First-principles data

1. (0001) face of beta-Si$_3$N$_4$ carrying 6.0 OH sites and 6.0 NH sites per nm², band of the rock of CH3 bonded to N (the 2nd highest in wavenumber of 3 such; 3 modes per cell) at the reacting site after the step O-H* + Hf(NMe2)4 → O-Hf(NMe2)3* + HNMe2, 1.5 nm² supercell: GGA-PBEsol (remark: such values missed their lab check in r2SCAN+rVV10; the product may have lower forms) intensity-weighted ⟨ν̃_harm⟩ 1104 cm⁻¹
2. tetragonal ordered Mg$_{0.5}$Zn$_{0.5}$Se (P$\bar{4}$m2), Re-on-Mg substitution, ordered alloy, Re and Mg chemical potentials of 0 and 0 eV, respectively, referenced to the pure elements: r2SCAN+rVV10 with HSE06 band edges + a polaron self-interaction correction (remark: not checked against measurements) formation energy (charge 0, Fermi level at VBM) 6.32 eV
3. Mn substituting for Cu at the Σ5 (310)[001] symmetric tilt grain boundary in θ-CuAl2, with 2.2 solute atoms per square nanometre: r²SCAN (remark: may include another fault beside the boundary; the solute's site lies off the boundary plane) min. Mn-Cu interatomic distance, d$_{min}$ 2.34 Å, min. Mn-Al interatomic distance, d$_{min}$ 2.41 Å, Bader charge on the manganese solute -1.94 e, increase in normal expansion over the pure, solute-free grain boundary 0.03 Å
4. hydroxylated α-Al2O3(0001), with 15.3 bridging OH per nm², band of the C-H stretch of CH bonded to two C and Ru (4 modes per cell) at the reacting site after the step O-H* + Ru(EtCp)2 → O-Ru(EtCp)* + EtCpH, 1.4 nm² cell: GGA-PBEsol (remark: not checked against measurements; the product may have lower forms) IR band intensity per simulation cell (electric field along the surface normal) 3.2 km/mol
5. Janus monolayer Sn$_2$STe of SnS type with Sn–S in the top sublayer and Sn–Te in the bottom sublayer, relaxed from a polar initial structure: r2SCAN+rVV10 (remark: not checked against measurements) mean effective charge of a metal cation over its polar off-centre shift 4.6 e
6. InGaZnO$_4$ in a low-density amorphous state at 4.75 g/cm³, In atom (neighbours O at 2.09, 2.13, 2.18 and 2.24 Å; H at 1.79 Å; nearest metal Ga at 2.99 Å; 1.79 Å from the defect) at an O vacancy holding two H (charge 0; as two H on metals; the missing O was bonded to 2 In, 1 Ga and 1 Zn; nearest metals In at 2.0 Å, Ga at 2.3 Å, Zn at 2.6 Å, In at 2.6 Å and Zn at 3.5 Å): r2SCAN ΔSCF (remark: not checked against measurements; a learned potential made the glass; includes a lasting rearrangement of the glass) ΔBE(In 3d) relative to the In mean in the defect-free film 0.31 eV
7. cubic scandium oxide (Ia$\bar{3}$), N-on-O substitution, overall spin moment 1 μB when the defect charge is +4, 2 μB when it is +3, metastable arrangement when it is +3: DD-r2SCAN (remark: it has rearranged away from the named sites; one charge is never the lowest (negative U); from an extrapolated curve; such barriers missed their lab check, and real ones can be far lower) classical electron trapping barrier from configuration-coordinate potential energy curves, defect charge +4 before capture 0.74 eV
8. fluorinated monoclinic HfO2(-111), with 18.3 F per nm², intact adsorbed Ta(NMe2)5, coverage 0.76 per nm²: r2SCAN on r2SCAN+rVV10 geometries (remark: the surface is metastable, as it has a lower form; a bond of the surface opens) adsorbate-induced vacuum level shift relative to the adsorbate-free surface -3.63 eV
9. SnH$_3$Cl + BH$_3$ → SnH$_4$ + BH$_2$Cl TS (ligand exchange, gas phase), on the singlet potential energy surface: ωB97X-D3(BJ) breaking Sn–Cl bond length 2.55 Å, Sn-Cl Mayer bond order (breaking bond) 0.50, breaking B–H bond length 1.23 Å, B-H Mayer bond order (breaking bond) 0.80, forming Sn–H bond length 2.27 Å, MBO(Sn···H) for the bond being formed 0.16
10. wurtzite GaN (P63mc), Ca on Ga's site next to S on N's site, in its lowest form at each charge: HSE (remark: not checked against measurements) (+1/0) charge transition level above the VBM at -1.5% hydrostatic volume change 0.310 eV, (+1/0) charge transition level above the VBM at +1.5% hydrostatic volume change 0.323 eV, Fermi level above E$_V$ at which the stable charge state changes between +1 and 0, with -2% biaxial strain in the (001) plane 0.296 eV, Fermi level above E$_V$ at which the stable charge state changes between +1 and 0, with +2% biaxial strain in the (001) plane 0.213 eV, CTL (+1/0) from the valence band edge at -1% strain, [100] uniaxial loading, most favourable orientation 0.279 eV, CTL (+1/0) from the valence band edge at +1% strain, [100] uniaxial loading, most favourable orientation 0.288 eV
11. amorphous Ga-Zn mixed oxide with a molar Ga-to-Zn ratio of 5:1, 20 non-hydroxyl O atoms (those within 4 Å of the defect) at an O vacancy holding two H (charge +2; as one H on metal and a hydroxyl; the missing O was bonded to 3 Ga; nearest metals Ga at 1.8 Å, Ga at 1.8 Å, Ga at 2.5 Å, Ga at 3.3 Å and Ga at 3.4 Å): r²SCAN (remark: not checked against measurements; a learned potential made the glass; without the cell's charged background, about 0.2 eV higher per unit of positive charge) average initial-state O 1s BE shift vs. the same atoms in the defect-free cell 0.26 eV
12. gas-phase reaction Rh(CH$_3$O)$_2$F$_4$ + CH$_3$OH → Rh(CH$_3$O)$_3$F$_3$ + HF: r2SCAN-D4//ωB97X-D3(BJ) (remark: the same calculation in ωB97M-V missed its lab check on activation energies) enthalpic barrier on the quartet potential energy surface at 298 K with respect to infinitely separated reactants 71.1 kJ/mol